First-principles data

BLuMg$_2$O$_5$ (1 0 1) (Pbam) | r2SCAN+rVV10 | specific surface energy: 1.40 J m⁻²
Ag$_3$AsO$_4$ (1 1 0) (P-43n) | r²SCAN | specific surface energy: 0.40 J m⁻²
PmAl3 (R-3m), (02-21) surface | r²SCAN | specific surface energy: 1.23 J m⁻²
Ca8Ga12O25(O2) (R3m), (11-23) surface | r²SCAN (remark: perhaps lowered by a distortion) | specific surface energy: 1.22 J m⁻²